First-principles data

Zr₃Ge (#86) was studied in r2SCAN meta-GGA, where its volume equals 21 Å³ per atom.
Rh2WO6 (P-31m) was studied in r2SCANh, where its calculated least direct gap equals 1.05 eV, its density equals 8.68 g/cm³ and its energy above competing phases equals 62 meV/atom.
Within r2SCAN+rVV10, Al₂TeS₅ (#1) is found to have a formation energy of -0.7 eV per atom.
Mo₂Hf₄La (#6) was studied in r2SCAN meta-GGA, where its volume equals 23 Å³ per atom.
A (010)-oriented surface of ZnGeSb₂ (#33) was studied in r2SCAN+rVV10, where its surface energy equals 0.6 J/m².
NiVC (#2) was studied in r2SCAN meta-GGA, where its formation energy equals -0.3 eV per atom.
Within r2SCAN meta-GGA, TiHfC (#123) is found to have a bulk modulus of 186 GPa.
Hg3AsSe4Br (P63mc) was studied in r2SCAN+rVV10, where its volume equals 27 Å³ per atom.
Within r2SCAN+rVV10, In2SbSe5 (P2/c) is found to have a net magnetic moment of 0.0 μB per atom.
Lu₂SiBr₂ (#164) was studied in r2SCAN+D4, where its formation energy equals -1.5 eV per atom.
Within r2SCAN meta-GGA, Pd₂V (#15) is found to have a net magnetic moment of 0.0 μB per atom.
Within r2SCAN meta-GGA, a (101)-oriented surface of baryte (barium sulfate) is found to have a surface energy of 0.5 J/m².
Within r2SCAN meta-GGA, the (311) surface of La2HfO5 (C2/c) (remark: may be polar) is found to have a surface energy of 1.6 J/m².
Within HSE06 hybrid DFT, TcCd₆O₈ (#225) is found to have a calculated band gap of 1.0 eV.
Within r2SCAN+rVV10, VNbS₃ (#147) is found to have a volume of 17 Å³ per atom.
Within r2SCAN meta-GGA, Au₄SrS₃ (#87) is found to have a volume of 27 Å³ per atom.